Q: What does r2SCAN meta-GGA give for PtUO4 (space group P21/c)?
A: The formation energy is -2.26 eV/atom.

Task: estimate the PBE0 result for Sc2O2(SO4) (space group I222).
Answer: formation energy -2.69 eV/atom

Task: estimate the r2SCAN+rVV10 result for Ba2AuBi6 (space group Fm-3m, No. 225).
Answer: formation energy -0.47 eV/atom

Task: estimate the r2SCAN+U result for KTi2F6 (space group P4/nmm, No. 129).
Answer: volume 15.2 Å³/atom

Task: estimate the r2SCAN meta-GGA result for VWRe2B4 (space group Pmm2).
Answer: magnetic moment 0.00 μB/atom

Task: estimate the r2SCAN+D4 result for POIBr2 (space group Pnma, No. 62).
Answer: formation energy -0.76 eV/atom

Q: What does r2SCAN+D4 give for LiAuI4 (space group P21/m, No. 11)?
A: The density is 5.53 g/cm³ and the energy above competing phases is 162 meV/atom.

Q: What does r2SCAN+rVV10 give for SrBiO2I (space group P21/m, No. 11)?
A: The formation energy is -2.03 eV/atom.